compound; system; method; remark; result
clean Mo(110); "reaction MoCl5 → MoCl4* + Cl* at a full inhibitor layer of 1,2,4-triazole (bound by triazole → C2H3N3*; 2.6 per nm²), 1.54 nm² slab cell, gas phase at 10 Pa"; transition-state theory on r2SCAN+rVV10; "not checked against measurements; an upper limit; with estimated vibrations"; log10 of the reactive sticking probability at 400 °C 0.0
clean W(110); reaction AlCl3 → AlCl2* + Cl*, 1.13 nm² slab cell, gas phase at 10 Pa; transition-state theory on rev-vdW-DF2//r2SCAN+rVV10; "this method missed its lab check on sticking probabilities; an upper limit; no saddle was found"; log10 of the reactive sticking probability at 250 °C 0.0
clean TiN(100) surface; "reaction [C4H7O]* + MoCl5 → Cl* + [C4H7O]MoCl4* at a full inhibitor layer of butanal (bound by butanal → C4H7O* + ½ H2; 5.6 per nm²), less one molecule per cell,, 1.78 nm² slab cell, gas phase at 10 Pa"; transition-state theory on optB88-vdW//r2SCAN+rVV10; "not checked against measurements; an upper limit; with estimated vibrations"; log10 of the reactive sticking probability at 400 °C 0.0
the gas-phase protolysis SiHCl3 + H2O2 → SiHCl2OOH + HCl; -; transition-state theory with Eckart tunneling on ωB97M-V//ωB97X-D3(BJ); this method missed its lab check on rates; "log10 P_rxn (per collision, T = 100 °C, high-pressure limit) -16.6; log10 P_rxn (per collision, T = 200 °C, high-pressure limit) -14.1; log10 P_rxn (per collision, T = 300 °C, high-pressure limit) -12.5; log10 P_rxn (per collision, T = 400 °C, high-pressure limit) -11.3"
amorphous SiO2 with 4.1 OH per nm²; "reaction O-H* + Hf(NEtMe)4 → O-Hf(NEtMe)3* + HNEtMe (with further changes of bonds; Hf(NEtMe)4 = tetrakis(ethylmethylamido)hafnium), 1.45 nm² cell, gas at 10 Pa"; transition-state theory on rev-vdW-DF2//r2SCAN+rVV10; "this method missed its lab check on sticking probabilities; an upper limit; no saddle was found; one patch of a glass that a learned potential made; the slab has a lower form"; log10 of the reactive sticking probability at 250 °C 0.0
gas-phase silylation Ru(EtCp)(dmpd) + SiH4 → Ru(SiH3)(dmpd) + EtCpH; EtCpH: 1-ethylcyclopentadiene, dmpd: 2,4-dimethylpentadienyl; transition-state theory with Eckart tunneling on ωB97M-V//ωB97X-D3(BJ); "not checked against measurements; in ωB97M-V at 300 °C it's limited by the products' separation, so only an upper bound; part of the path wasn't followed, so the barrier may be higher"; "log10 P_rxn (per collision, T = 100 °C, high-pressure limit) -34.4; log10 P_rxn (per collision, T = 200 °C, high-pressure limit) -26.4; log10 P_rxn (per collision, T = 300 °C, high-pressure limit) -21.2; log10 P_rxn (per collision, T = 400 °C, high-pressure limit) -17.6"
ligand-exchange pathway from SiHCl3 + Al(CH3)3 to SiCl3CH3 + AlH(CH3)2 in the gas phase; -; transition-state theory with Eckart tunneling on ωB97M-V//ωB97X-D3(BJ); not checked against measurements; "log10 P_rxn (per collision, T = 100 °C, high-pressure limit) -17.9; log10 P_rxn (per collision, T = 200 °C, high-pressure limit) -15.4; log10 P_rxn (per collision, T = 300 °C, high-pressure limit) -13.7; log10 P_rxn (per collision, T = 400 °C, high-pressure limit) -12.5"
ligand-exchange pathway from TiF4 + SiH2I2 to TiF3I + SiH2FI in the gas phase; -; transition-state theory with Eckart tunneling on ωB97M-V//ωB97X-D3(BJ); not checked against measurements; "log10 P_rxn (per collision, T = 100 °C, high-pressure limit) -14.5; log10 P_rxn (per collision, T = 200 °C, high-pressure limit) -12.5; log10 P_rxn (per collision, T = 300 °C, high-pressure limit) -11.2; log10 P_rxn (per collision, T = 400 °C, high-pressure limit) -10.3"
hydroxylated monoclinic ZrO2(-111) with 4.5 bridging OH nm⁻²; "reaction [C4H9S]* + MoCl5 → Cl* + [C4H9S]MoCl4 at a full inhibitor layer of butanethiol (bound by BuSH + OH* → C4H9S* + H2O; 3.0 per nm²), 1.33 nm² slab cell, gas phase at 10 Pa"; transition-state theory on rev-vdW-DF2//r2SCAN+rVV10; "not checked against measurements; no saddle was found; the products lie above the transition state; with estimated vibrations"; log10 of the reactive sticking probability at 400 °C 0.0
SiH3N(CH3)2 + HCl → SiH2ClN(CH3)2 + H2 (gas-phase protonolysis); -; transition-state theory with Eckart tunneling on ωB97M-V//ωB97X-D3(BJ); this method missed its lab check on rates; "log10 P_rxn (per collision, T = 100 °C, high-pressure limit) -20.2; log10 P_rxn (per collision, T = 200 °C, high-pressure limit) -16.9; log10 P_rxn (per collision, T = 300 °C, high-pressure limit) -14.6; log10 P_rxn (per collision, T = 400 °C, high-pressure limit) -13.1"
amorphous Si3N4 with 4.3 NH2 and 4.3 NH per nm²; "reaction [C5H7O2]* + Mo(NtBu)2(NMe2)2 → NMe2* + [C5H7O2]Mo(NtBu)2(NMe2) (Mo(NtBu)2(NMe2)2 = bis(tert-butylimido)bis(dimethylamido)molybdenum) at a full inhibitor layer of acetylacetone (enol) (bound by Hacac + NH2* → C5H7O2* + NH3; 3.4 per nm²), 1.16 nm² cell, gas at 10 Pa"; transition-state theory on rev-vdW-DF2//r2SCAN+rVV10; "not checked against measurements; from a constrained structure, not a true saddle; its edge-sharing tetrahedra may be unusually reactive; one patch of a glass that a learned potential made; the slab has a lower form; with estimated vibrations"; log10 of the reactive sticking probability at 250 °C -57.4
ligand-exchange pathway from SiH3N(CH3)2 + AlI3 to SiH2IN(CH3)2 + AlHI2 in the gas phase; -; transition-state theory with Eckart tunneling on ωB97M-V//ωB97X-D3(BJ); "not checked against measurements; the pair may be trapped as a complex"; "log10 P_rxn (per collision, T = 100 °C, high-pressure limit) -10.2; log10 P_rxn (per collision, T = 200 °C, high-pressure limit) -9.4; log10 P_rxn (per collision, T = 300 °C, high-pressure limit) -8.8; log10 P_rxn (per collision, T = 400 °C, high-pressure limit) -8.4"
amorphous Al2O3 surface with an OH density of 7.2 nm⁻²; "reaction O-H* + MoO2Cl2 → O-MoO2Cl* + HCl at a full inhibitor layer of pyrrole (bound by pyrrole + OH* → C4H4N* + H2O; 2.7 per nm²), less one molecule per cell,, 1.11 nm² slab cell, gas phase at 10 Pa"; transition-state theory on optB88-vdW//r2SCAN+rVV10; "not checked against measurements; no saddle was found; one patch of a glass that a learned potential made; the products lie above the transition state; the slab has a lower form; with estimated vibrations"; log10 of the reactive sticking probability at 400 °C -0.6
gas-phase protolysis WOCl4 + (CH3)2NNH2 → WO(CH3N(CH3)NH)Cl3 + HCl; -; transition-state theory with Eckart tunneling on ωB97M-V//ωB97X-D3(BJ); "this method missed its lab check on rates; overstated, as the saddle lies below the reactants"; "log10 P_rxn (per collision, T = 100 °C, high-pressure limit) -2.1; log10 P_rxn (per collision, T = 200 °C, high-pressure limit) -3.0; log10 P_rxn (per collision, T = 300 °C, high-pressure limit) -3.6; log10 P_rxn (per collision, T = 400 °C, high-pressure limit) -3.9"
gas-phase reaction Hf(N(CH3)2)4 + SiH3NHSiH3 → Hf(N(SiH3)2)(N(CH3)2)3 + HN(CH3)2; "second reactant: a molecular model of an imide bridge; surface modeled: silicon nitride"; transition-state theory with Eckart tunneling on ωB97M-V//ωB97X-D3(BJ); "not checked against measurements; overstated, as the saddle lies below the reactants"; "log10 P_rxn (per collision, T = 100 °C, high-pressure limit) -6.4; log10 P_rxn (per collision, T = 200 °C, high-pressure limit) -6.5; log10 P_rxn (per collision, T = 300 °C, high-pressure limit) -6.5; log10 P_rxn (per collision, T = 400 °C, high-pressure limit) -6.5"
bare Co(0001); reaction Mo(C6H6)2 → C12H11Mo* + H* (by C-H scission), 0.84 nm² cell, gas at 10 Pa; transition-state theory on rev-vdW-DF2//r2SCAN+rVV10; "this method missed its lab check on sticking probabilities; a higher saddle may lie on the way; a structure isn't fully relaxed; crowded by its periodic images"; log10 of the reactive sticking probability at 250 °C 0.0
the gas-phase protolysis SiH3N(CH3)2 + HI → SiH3I + HN(CH3)2; -; transition-state theory with Eckart tunneling on ωB97M-V//ωB97X-D3(BJ); "this method missed its lab check on rates; overstated, as the saddle lies below the reactants"; "log10 P_rxn (per collision, T = 100 °C, high-pressure limit) -2.5; log10 P_rxn (per collision, T = 200 °C, high-pressure limit) -2.9; log10 P_rxn (per collision, T = 300 °C, high-pressure limit) -3.2; log10 P_rxn (per collision, T = 400 °C, high-pressure limit) -3.4"
the gas-phase ligand exchange In(CH3)3 + SiH2Cl2 → In(CH3)2Cl + SiH2ClCH3; -; transition-state theory with Eckart tunneling on ωB97M-V//ωB97X-D3(BJ); not checked against measurements; "log10 P_rxn (per collision, T = 100 °C, high-pressure limit) -16.6; log10 P_rxn (per collision, T = 200 °C, high-pressure limit) -14.4; log10 P_rxn (per collision, T = 300 °C, high-pressure limit) -12.9; log10 P_rxn (per collision, T = 400 °C, high-pressure limit) -11.9"
gas-phase reaction Hf(CH3)2Cp2 + Si(OH)(CH3)(OSiH3)2 → Hf(OSi(CH3)(OSiH3)2)(CH3)Cp2 + CH4; "second reactant: a molecular model of a silanol beside a methyl; surface modeled: a low-k organosilicate"; transition-state theory with Eckart tunneling on ωB97M-V//ωB97X-D3(BJ); "not checked against measurements; overstated, as the saddle lies below the reactants"; "log10 P_rxn (per collision, T = 100 °C, high-pressure limit) -9.4; log10 P_rxn (per collision, T = 200 °C, high-pressure limit) -9.3; log10 P_rxn (per collision, T = 300 °C, high-pressure limit) -9.2; log10 P_rxn (per collision, T = 400 °C, high-pressure limit) -9.2"
amorphous MoO3 with 4.1 OH/nm² (model of the native oxide on Mo); reaction OH* + aniline → NHPh* + H2O, 1.46 nm² slab cell, gas phase at 10 Pa; transition-state theory on HSE06-D3(BJ)//r2SCAN+rVV10; "r2SCAN+rVV10 missed its lab check on sticking probabilities; an upper limit; one patch of a glass that a learned potential made; with estimated vibrations"; log10 of the reactive sticking probability at 250 °C -8.9
RuOF4 + N2H4 → RuO(NH2NH)F3 + HF (gas-phase protonolysis); -; transition-state theory with Eckart tunneling on ωB97M-V//ωB97X-D3(BJ); "this method missed its lab check on rates; in ωB97M-V at 300 °C it's limited by collisions, so only an upper bound; overstated, as the saddle lies below the reactants"; "log10 P_rxn (per collision, T = 100 °C, high-pressure limit) 0.0; log10 P_rxn (per collision, T = 200 °C, high-pressure limit) 0.0; log10 P_rxn (per collision, T = 300 °C, high-pressure limit) -0.1; log10 P_rxn (per collision, T = 400 °C, high-pressure limit) -0.3"
Si(100)-(2×1), with one H on each dimer atom; "reaction Mo(PhEt)2 → Mo(PhEt)* + PhEt (with further changes of bonds; Mo(PhEt)2 = bis(ethylbenzene)molybdenum), 1.18 nm² cell, gas at 10 Pa"; transition-state theory on HSE06-D3(BJ)//r2SCAN+rVV10; "r2SCAN+rVV10 missed its lab check on sticking probabilities; a lower path may exist; a structure isn't fully relaxed; from a constrained structure, not a true saddle; with estimated vibrations"; log10 of the reactive sticking probability at 250 °C -19.1
bare amorphous HfO2; "reaction [C6H5N]H* + MoCl5 → [C6H5N]MoCl4* + HCl at a full inhibitor layer of aniline (bound by aniline → C6H6N* + H*; 1.7 per nm²), less one molecule per cell,, 1.19 nm² cell, gas at 10 Pa"; transition-state theory on r2SCAN+rVV10; "not checked against measurements; an upper limit; one patch of a glass that a learned potential made; the reference layer relaxed to a lower form; with estimated vibrations"; log10 of the reactive sticking probability at 400 °C 0.0
the gas-phase oxidative addition Pt(CH3)2 + NH3 → PtH(CH3)2(NH2); -; transition-state theory with Eckart tunneling on ωB97M-V//ωB97X-D3(BJ); "this method missed its lab check on rates; may be far slower at low pressure"; "log10 P_rxn (per collision, T = 100 °C, high-pressure limit) -14.0; log10 P_rxn (per collision, T = 200 °C, high-pressure limit) -12.0; log10 P_rxn (per collision, T = 300 °C, high-pressure limit) -10.6; log10 P_rxn (per collision, T = 400 °C, high-pressure limit) -9.6"